{"compound": "HfSn4S2Se8", "space_group": "P3m1", "system": "Ti substituting for Sn (site 2 of 4), 1 in 12", "method": "HSE06", "theoretical largest spacing between adjacent energy levels near the Fermi level [eV]": 0.498, "theoretical energy gap between occupied and unoccupied states [eV]": 0.498}
{"compound": "Zn6STe5", "space_group": "Pm", "method": "LDA", "theoretical largest spacing between adjacent energy levels near the Fermi level [eV]": 0.752, "theoretical energy gap between occupied and unoccupied states [eV]": 0.752}
{"compound": "W3MoS3Se5", "space_group": "Pm", "method": "HSE06", "theoretical largest spacing between adjacent energy levels near the Fermi level [eV]": 1.402, "theoretical energy gap between occupied and unoccupied states [eV]": 1.402}
{"compound": "hexagonal ordered W0.75Mo0.25Se0.5Te1.5", "space_group": "P-6m2", "system": "V_{Te} (q = 0) center (site 1 of 3), periodic cell with 36 atoms", "method": "rVV10", "theoretical largest spacing between adjacent energy levels near the Fermi level [eV]": 0.454, "theoretical energy gap between occupied and unoccupied states [eV]": 0.454}
{"compound": "triclinic BaSbH", "space_group": "P1", "system": "Ge_{Sb} center (7-fold site), substitution level 1/12", "method": "SOGGA11-X", "remark": "doubtful", "theoretical largest spacing between adjacent energy levels near the Fermi level [eV]": 1.678, "theoretical energy gap between occupied and unoccupied states [eV]": 1.678}
{"compound": "orthorhombic ordered Sr0.5Ca0.5SnO3", "space_group": "Pmn2_1", "system": "Ge_{Sn} center, substitution level 1/8", "method": "PBEsol", "theoretical largest spacing between adjacent energy levels near the Fermi level [eV]": 2.117, "theoretical energy gap between occupied and unoccupied states [eV]": 2.117}
{"compound": "triclinic KGeTaS5", "space_group": "P-1", "system": "Hf_{Ta} center, substitution level 1/6", "method": "PBEsol", "theoretical largest spacing between adjacent energy levels near the Fermi level [eV]": 0.877, "theoretical energy gap between occupied and unoccupied states [eV]": 0.000}
{"compound": "scheelite-type SrMoO4", "space_group": "I41/a", "system": "Y substituting for Mo, 12.5% Y", "method": "LDA", "theoretical largest spacing between adjacent energy levels near the Fermi level [eV]": 2.999, "theoretical energy gap between occupied and unoccupied states [eV]": 0.142}